First-principles data

| Crystal | Space group | Case | Functional | Remark | Result |
|---|---|---|---|---|---|
| Sb2Te3 | - | neutral Sb vacancy in a sheet, 35-atom cell, Te-rich | WC | doubtful: it includes the strain energy of another functional's geometry | defect formation enthalpy ΔHf 1.87 eV |
| MoSSe | No. 187 | Mo_S^×, biaxially strained by +2% in the (0001) plane, cell of 24 atoms | rSCAN | - | net spin magnetisation per cell 2 Bohr magnetons; maximum local spin moment 2.046 Bohr magnetons |
| SnSiGe2 | No. 122 | Si_Ge^×, -3% biaxial (001) strain, 32-atom supercell, elemental reference states | PET-MAD-S 1.6+D3(BJ) (machine-learned potential) | - | defect formation enthalpy ΔHf 0.09 eV |
| Mo6SbS8 | R-3 | neutral O interstitial, 30-atom cell | r²SCAN | - | average DOS within approximately ±0.4 eV of the Fermi level 0.304 states/eV per atom |
| TiTa2C3 | No. 12 | N_C (next to 6 Ta), -0.75% equibiaxial strain in (11-20) ∥ cubic {110}, replacing 1 in every 12 | r²SCAN+rVV10 | doubtful: it includes the strain energy of another functional's geometry | substitution energy E_sub -0.97 eV |
| T′-La2CuO4 | I4/mmm | (100) surface, 6.0 Å film | PBE | - | ⟨dNN⟩ 2.157 Å; separation of the film's two opposite outermost atomic planes 4.095 Å; minimum atomic pair distance r_min 1.897 Å |
| YAlO3 (yttrium monoaluminate) | - | (11-20) film, ~11 Å thick, indexed on the ordered crystal's axes | LDA | - | electron affinity 2.77 eV |
| Zn2CuMn | No. 123 | (1 1 0)-oriented surface, 7.7 Å thin film | PBEsol | doubtful: it includes the strain energy of another functional's geometry | surface energy γ 1.68 J m⁻² |